Calculations on a surface W atom (bonded to 10 W, and to S of the adsorbate; 0.1 Å above the adsorbate-free surface's top heavy atom; one of 2 alike) beside intact adsorbed EtSH on bare W(110) (coverage 0.88 per nm²) with PBEsol ΔSCF on r2SCAN+rVV10 geometries (remark: its lab check passed, but had no case like this; at best metastable, as a reacted form is lower) yield a core-level W 4f7/2 binding energy (from the Fermi level, calibrated to one measured line) of 31.21 eV and a core-level W 4f7/2 binding-energy shift (relative to the substrate's own line) of -0.18 eV.